Calculated properties

Formula  Space group  Case  Method  Effective polar phonon energy [meV]  Input longitudinal modulus for the AMSET calculation [GPa]
SrMgCdP$_{2}$  P2$_{1}$/c, monoclinic  temperature: 300, carriers: holes, doping: 19  r²SCAN  35  115